Calculated properties

HISS run on monoclinic hafnium oxide (P2₁/c), Hᵢ–La_Hf complex, net spin 1 μB at charge +1 and 0 μB at charge 0, in a metastable form at charge 0 (remark: such values missed their lab check) finished: emission bandwidth at 0 K for electron capture by a center of charge +1 = 0.64 eV